DFT results

| compound | system | theory | remark | quadrupole coupling C_Q of ¹⁷O [MHz] |
|---|---|---|---|---|
| InGaZnO4 in the amorphous phase | O atom (bonded to 2 In and 1 Ga at 1.86 to 2.20 Å), quenched sample no. 8, free of defects | HSE06 on r²SCAN geometries | such values missed their lab check; a learned potential made the glass | 5.07 |